* perovskite CaTiO3 with 1 Ca for Ti and 1 O vacancy in 8 formula units, lowest arrangement found, stress-free, space group P1: PBEsol (remark: not checked against measurements) lowest Γ-point optical phonon frequency (39-atom cell, no LO-TO splitting) 58 1/cm, highest zone-centre optical phonon frequency in the 39-atom cell without LO-TO splitting 841 1/cm